Computed values

GaAlAs2 (010) surface (Cm), 6.0 Å film / MACE-MPA-0 (machine-learned potential) / surface energy σ 0.55 J/m2
Ni (Fm-3m), (311) surface, 5.2 Å film / MEAM (force field) / surface energy σ 2.02 J/m2; vs measured: Ni (Fm-3m): mean surface energy 2.28 J/m² (solid-vapor surface)
LaAgOS (100) surface (P4/nmm), 12.3 Å film / DFT (r2SCAN) / surface energy σ 0.96 J/m2
Li3Ga2 (0001) surface (R-3m), 13.8 Å film / DFT-PBEsol / surface energy σ 1.89 J/m2
Ga2AlAsSb2 (010) surface (Imm2), 8.6 Å film / PET-OMat-S+D3(BJ) (machine-learned potential) / surface energy σ 0.71 J/m2
PtPdSi2 (Pmn21), (100) surface, 5.3 Å film / MACE-MPA-0 (machine-learned potential) / surface energy σ 1.39 J/m2
GaAlSe3 (010) surface (Cm), 7.6 Å film / DFT-PBEsol / surface energy σ 0.30 J/m2
In2AlAs3 (11-20) surface (P3m1), 4.2 Å film / PET-OMat-S (machine-learned potential) / surface energy σ 0.41 J/m2
GaPO4 (I-4), (100) surface, 9.9 Å film / SevenNet-0+D3(BJ) (machine-learned potential) / surface energy σ 0.91 J/m2
CuTe (110) surface (Fm-3m), 5.7 Å film / DFT-PBE (remark: doubtful: it includes the strain energy of another functional's geometry) / surface energy σ 0.50 J/m2
TiNiSi2 (001) surface (Pmmn), 4.8 Å film / DFT-PBEsol / surface energy σ 1.26 J/m2
CoCu2 (110) surface (Fm-3m), 3.9 Å film / MACE-MPA-0 (machine-learned potential) / surface energy σ 0.98 J/m2
FeCo2 (11-20) surface (P-6m2), 7.3 Å film / rev-vdW-DF2 (remark: doubtful: it includes the strain energy of another functional's geometry) / surface energy σ 2.59 J/m2
hexagonal Na3Sb (P63/mmc), (0001) surface, 4.8 Å film / PET-OMat-S (machine-learned potential) / surface energy σ 0.26 J/m2
NiCu2 (100) surface (Immm), 5.0 Å film / DFT-PBEsol / surface energy σ 2.21 J/m2
HfN (P63/mmc), (10-10) surface, 13.6 Å film / DFT-PBE / surface energy σ 2.08 J/m2
PdTeSe (010) surface (P21/c), 6.4 Å film / DFT-PBE / surface energy σ 0.28 J/m2
MnZnS2 (110) surface (P4/mmm), 7.3 Å film / PET-OMat-S (machine-learned potential) / surface energy σ 0.28 J/m2
rock-salt ZrN (Fm-3m), (110) surface, 8.1 Å film / DFT-PBEsol / surface energy σ 2.95 J/m2
GaAl2P3 (P3m1), (11-20) surface, 5.8 Å film / optB88-vdW (remark: doubtful: it includes the strain energy of another functional's geometry) / surface energy σ 1.12 J/m2
rhombohedral CsGeBr3 (11-20) surface, 4.0 Å film / SevenNet-0 (machine-learned potential) / surface energy σ 0.06 J/m2
HfZr2N3 (001) surface (Immm), 4.8 Å film / DFT-PBEsol / surface energy σ 2.91 J/m2
orthorhombic LiMgN (001) surface, 5.0 Å film / DFT-PBE (remark: doubtful: it includes the strain energy of another functional's geometry) / surface energy σ 1.75 J/m2
monoclinic GaAlO3 (001) surface (C2/m), 22.2 Å film / MACE-MPA-0 (machine-learned potential) / surface energy σ 1.05 J/m2